Calculated properties

a-HfO2 (6.7 OH/nm²), intact adsorbed SiMe2Cl2, coverage 0.84 per nm² by r2SCAN on r2SCAN+rVV10 geometries (remark: one small patch, and a learned potential made the glass; at best metastable, as a reacted form is lower; a bond of the surface opens) -> ΔE_vac (adsorbate-covered minus adsorbate-free surface) 0.30 eV
low-cristobalite SiO2 (101) facet terminated by single silanols at 4.9/nm², intact adsorbed Y(EtCp)3, coverage 0.61 per nm² by r2SCAN on r2SCAN+rVV10 geometries -> ΔE_vac (adsorbate-covered minus adsorbate-free surface) -0.18 eV
hydroxylated hexagonal La2O3(0001) (10.0 OH/nm²), adsorbed product of the step O-Hf(C5H5)(NMe2)2* + H2O → O-Hf(C5H5)(NMe2)(OH)* + HNMe2 (earlier: HfCp(NMe2)3 binds at O-H and loses NMe2 as HNMe2), coverage 0.83 per nm² by r2SCAN on r2SCAN+rVV10 geometries (remark: one of several forms of this termination; the surface is metastable, as it has a lower form; the product may have lower forms) -> ΔE_vac (adsorbate-covered minus adsorbate-free surface) 0.53 eV
hydroxyl-covered (0001) face of alpha-Al2O3 bearing 15.3 bridged OH groups per square nanometre, intact adsorbed Mo(NtBu)2(NMe2)2, coverage 0.73 per nm² by r2SCAN on r2SCAN+rVV10 geometries -> ΔE_vac (adsorbate-covered minus adsorbate-free surface) -0.09 eV
bare AlN (10-10) substrate, reacted ZrCp(NMe2)3 (split into C9H17N2Zr (on Al and N) and C2H6N (on Al)), coverage 0.59 per nm² by r2SCAN on r2SCAN+rVV10 geometries (remark: other products may be lower) -> ΔE_vac (adsorbate-covered minus adsorbate-free surface) -0.82 eV
hydroxylated wurtzite ZnO(0001), with 5.6 bridging OH per nm², intact adsorbed SiH2Cl2, coverage 0.92 per nm² by r2SCAN on r2SCAN+rVV10 geometries (remark: the slab has an unscreened polarization field; at best metastable, as a reacted form is lower; a bond of the surface opens) -> ΔE_vac (adsorbate-covered minus adsorbate-free surface) 1.78 eV
silicon (100) surface (2×1) whose dimers each carry one hydrogen atom and one NH2 group, with all the groups on the same side of the row, intact adsorbed AlMe2(OiPr), coverage 0.85 per nm² by r2SCAN on r2SCAN+rVV10 geometries -> ΔE_vac (adsorbate-covered minus adsorbate-free surface) 0.62 eV
a-Ta2O5 (4.7 OH/nm²), adsorbed product of the step O-Ti(OiPr)3* + H2O → O-Ti(OH)(OiPr)2* + iPrOH (earlier: Ti(OiPr)4 binds at O-H and loses OiPr as iPrOH), coverage 0.79 per nm² by r2SCAN on r2SCAN+rVV10 geometries (remark: one small patch, and a learned potential made the glass; the surface is metastable, as it has a lower form; the product may have lower forms) -> ΔE_vac (adsorbate-covered minus adsorbate-free surface) 0.21 eV
hydroxylated anatase TiO2(001) surface (4.7 terminal OH/nm²), intact adsorbed 1,3-dimethylimidazol-2-ylidene, coverage 0.78 per nm² by r2SCAN on r2SCAN+rVV10 geometries (remark: the real surface's full reconstruction is left out; at best metastable, as a reacted form is lower) -> ΔE_vac (adsorbate-covered minus adsorbate-free surface) -1.21 eV
hydroxylated β-Ga2O3(010) surface with 5.8 terminal and 5.8 bridging OH groups per nm², adsorbed product of the step OH* + N2H4 → NHNH2* + H2O, coverage 0.73 per nm² by r2SCAN on r2SCAN+rVV10 geometries (remark: the product may have lower forms) -> ΔE_vac (adsorbate-covered minus adsorbate-free surface) -0.28 eV
OH/H-terminated Si0.5Ge0.5(100) (OH on Si and H on Ge of each dimer, alternating sides along the row), reacted AlEt3 (split into C4H11AlO (with OH from the slab, with no bond to the surface) and C2H5 (on Si)), coverage 0.82 per nm² by r2SCAN on r2SCAN+rVV10 geometries (remark: one random arrangement of the alloy; other products may be lower) -> ΔE_vac (adsorbate-covered minus adsorbate-free surface) -0.13 eV
(-111)-oriented monoclinic ZrO2 after surface hydroxylation (4.5 × 10¹⁴ OH/cm² in bridging sites), adsorbed product of the step O-H* + O-HfCl3* → (O)2HfCl2* + HCl (earlier: HfCl4 binds at O-H and loses Cl as HCl), coverage 0.75 per nm² by r2SCAN on r2SCAN+rVV10 geometries (remark: the product may have lower forms) -> ΔE_vac (adsorbate-covered minus adsorbate-free surface) 1.35 eV
clean β-Si3N4(0001) surface, intact adsorbed hexafluorobutadiene, coverage 0.67 per nm² by r2SCAN on r2SCAN+rVV10 geometries (remark: the surface is metastable, as it has a lower form; at best metastable, as a reacted form is lower) -> ΔE_vac (adsorbate-covered minus adsorbate-free surface) -0.32 eV